Calculated properties

the Ta adatom on Si-terminated C40 TaSi2(10-12) (ideal cut, lowest-energy termination) was studied in RPBE (remark: the same calculation in r2SCAN missed its lab check on pure metals' adatoms; its lowest form is Ta on Si's site plus Si adatom; a lower path may exist; uses lower magnetic states in which it wasn't relaxed; this ideal face wouldn't be stable in equilibrium), where its relative saddle energy (path ⊥ [010], unreconstructed defect taken as zero) equals 2.05 eV.
Within r2SCAN, a silicon interstitial in orthorhombic Ni₂Si (dinickel silicide) (Pnma) (remark: this method missed its lab check on diffusion in compounds; its lowest form is Si on Ni's site plus Ni interstitial) is found to have an energy of the saddle point for a-axis diffusion above the unreconstructed defect configuration of 0.40 eV.